Simulation summary

| Crystal | System | Method | Remark | Result |
|---|---|---|---|---|
| hydroxylated wurtzite ZnO(0001) surface with 5.6 OH per nm² in bridge sites | O atom (bonded to 2 H, and to Zn of the surface; donating 2 H bonds to O) of intact adsorbed H2O, adsorbed at a surface density of 0.92 × 10¹⁴ per cm² | r2SCAN ΔSCF on r2SCAN+rVV10 geometries | the slab has an unscreened polarization field; a bond of the surface opens | final-state contribution to the O 1s core-level shift relative to the substrate peak 1.68 eV |
| amorphous Al2O3/monolayer MoS2 stack | O atom (bonded to 2 Al at 1.71 to 1.72 Å with an angle of 116°; 0.0 Å from the defect's centre; 1.1 Å into the amorphous Al2O3 from the interface) at an O dangling bond (backed by two Al) (charge -1; 1.1 Å into the amorphous Al2O3 from the interface) in a stack | PBEsol ΔSCF on HSE06+D3(BJ) geometries | atoms' shifts narrowly missed their lab check; one small model of the interface; includes a wider rearrangement of the stack | O 1s final-state shift, referenced to the mean peak position in the interior of the pristine amorphous Al2O3 -0.45 eV |